DFT results

LAK on r2SCAN geometries gives the nearest metal to an H on metal at an O vacancy holding two H (charge 0) in amorphous InGaZnO₄ with a low mass density of 4.75 g cm⁻³ (remark: such values missed their lab check, which had only other elements; a learned potential made the glass; some sites include a lasting rearrangement of the glass) a size of the quadrupole coupling C_Q of ¹¹⁵In (mean over 6 sites where that is In) of 278 MHz, a size of the quadrupole coupling C_Q of ¹¹⁵In (lowest of 6 sites where that is In) of 93 MHz, a size of the quadrupole coupling C_Q of ¹¹⁵In (highest of 6 sites where that is In) of 467 MHz and a scatter (1σ) of the size of the quadrupole coupling C_Q of ¹¹⁵In (over 6 sites where that is In) of 150 MHz.